{"formula": "methyl-terminated amorphous SiO2 with residual OH (2.8 Si-CH3 and 1.4 OH per nm²), a model of SiOCH", "case": "reaction O-H* + PH3 → O-PH2* + H2, 1.45 nm² cell", "xc": "r2SCAN+rVV10", "remark": "not checked against measurements; one patch of a glass that a learned potential made; the slab may have a lower form", "reaction energy (from the separated reactants to the adsorbed products) [eV]": 0.14, "reaction energy (from the separated reactants to the separated products) [eV]": 0.18, "desorption energy of the gaseous product [eV]": 0.04}
{"formula": "non-crystalline In-Ga oxide of metal composition In:Ga = 3:1", "case": "O atom (bonded to 1 In and 2 Ga at 1.81 to 2.31 Å), defect-free, quenched sample 3", "xc": "r²SCAN", "remark": "such values missed their lab check; a learned potential made the glass", "quadrupole coupling C_Q of ¹⁷O [MHz]": 6.07, "field-gradient asymmetry η": 0.21}
{"formula": "reaction Ru(cod)(CO)3(g) + 19 N2O(g) → Ru(s) + 11 CO2(g) + 6 H2(g) + 19 N2(g)", "case": "cod: 1,5-cyclooctadiene", "xc": "ωB97M(2) with measured sublimation enthalpies", "remark": "the same calculation in ωB97M-V missed its lab check", "reaction enthalpy at 298 K [eV]": -56.63}
{"formula": "reaction Mo((CH3)3CN)2(NH)* → Mo((CH3)3CN)(NH)* + (CH3)3CN* on Mo/N-terminated β-Mo2N(001)", "xc": "rev-vdW-DF2", "remark": "this method missed its lab check; the program warned about an electronic state", "activation barrier from the adsorbed reactant [eV]": 1.14}
{"formula": "gaseous Si(vinyl)F2", "case": "name: difluoro(vinyl)silicon", "xc": "ωB97M-V without VV10//ωB97X-D3(BJ)", "remark": "not checked against measurements", "mean static electronic polarizability [Å³]": 8.00}
{"formula": "ZrN", "sg": "Fm-3m, No. 225", "case": "randomly distributed substitutional C on N sites, 2.9 per 100 lattice sites, or 6% of the N sites", "xc": "r2SCAN on PBEsol geometries", "density of states at the Fermi level [states/(eV atom)]": 0.34}
{"formula": "CH3CH2CH3* → CH3CH2CH2* + H* on Ni(111)", "xc": "optB88-vdW//rev-vdW-DF2", "remark": "not checked against measurements", "reaction energy (each species adsorbed separately) [eV]": 0.27}
{"formula": "amorphous InGaZnO_x (In/Ga/Zn molar ratio 1/3/2)", "case": "O atom (bonded to 1 In and 2 Ga at 1.82 to 2.12 Å), defect-free, quenched sample 1", "xc": "r²SCAN", "remark": "such values missed their lab check; a learned potential made the glass", "quadrupole coupling C_Q of ¹⁷O [MHz]": 4.35, "field-gradient asymmetry η": 0.18}
{"formula": "RhAl", "sg": "Pm-3m", "case": "C migration by the interstitial mechanism, under 1 bar each of CH4 and H2, as if the solution stayed dilute and no compound formed", "xc": "RPBE + harmonic transition-state theory on rescaled r2SCAN geometries and vibrations", "remark": "not checked against measurements", "log10 of the permeability in atoms/(m s) (100 °C)": -46.1, "log10 of the permeability in atoms/(m s) (400 °C)": -13.2, "log10 of the permeability in atoms/(m s) (800 °C)": 2.4}
{"formula": "orthorhombic SrBi2Ta2O9", "sg": "Cmc2_1, No. 36", "case": "H_i center", "xc": "HSE06", "distance from the H atom to its nearest neighbour, O (charge +1) [Å]": 0.96}
{"formula": "a-InGaZnO4 cooled at a rate of 270 × 10¹² K/s", "case": "Ga atom (bonded to 5 O; 2.98 Å from the defect) at an O vacancy (charge +2; the missing O was bonded to 1 In and 2 Ga; nearest metals Ga at 2.1 Å, In at 2.2 Å, Ga at 2.4 Å, Zn at 3.0 Å and Ga at 3.0 Å)", "xc": "HSE06 on r2SCAN geometries", "remark": "such values missed their lab check; a learned potential made the glass; includes a lasting rearrangement of the glass", "quadrupole coupling C_Q of ⁷¹Ga [MHz]": 6.7}
{"formula": "2-atom Ru cluster on clean Ge(100), p(2×2) asymmetric-dimer reconstruction", "case": "lowest form found, including any reaction with the surface", "xc": "PBEsol", "remark": "the same calculation in r2SCAN+rVV10 missed its lab check; an atom lies within the surface; includes the cost of raising sunken adatoms to the surface; it reacts with the surface, and a lower structure may well be missing", "binding energy per atom against isolated adatoms (positive if bound) [eV]": 0.85}
{"formula": "Ru interstitial in a-Al3O3N", "case": "mean over cells' lowest sites", "xc": "HSE06 on r2SCAN geometries", "remark": "not checked against measurements; a learned potential made the glass", "transition level above valence band (+4/+3) [eV]": 0.63, "transition level above valence band (+3/+2) [eV]": 1.44, "transition level above valence band (+2/+1) [eV]": 2.35, "transition level above valence band (+1/0) [eV]": 3.14, "transition level above valence band (0/-1) [eV]": 3.82}
{"formula": "gas-phase dissociative electron attachment e⁻ + GaMe3(C2H4) → GaMe3⁻ + C2H4", "xc": "B2GP-PLYP-D3(BJ)//ωB97X-D3(BJ)", "remark": "not checked against measurements", "thermochemical threshold energy at 0 K [eV]": 0.41}
{"formula": "tetragonal (P42/nmc) HfO2 with uncompensated vacancies on 4.69% of the O sites", "case": "stress-free, Hf32O61 cell", "xc": "LDA", "remark": "not checked against measurements", "shortest edge of the pseudocubic cell [Å]": 4.993, "middle edge of the pseudocubic cell [Å]": 4.995, "longest edge of the pseudocubic cell [Å]": 5.092}
{"formula": "initially bare monoclinic ZrO2 (-111) surface after exchanging 0.8 O nm⁻² for 2 Br apiece", "case": "1.33 nm² cell", "xc": "HSE06//r2SCAN+rVV10", "highest occupied level of the slab (relative to vacuum) [eV]": -7.47, "lowest unoccupied level of the slab (relative to vacuum) [eV]": -2.81}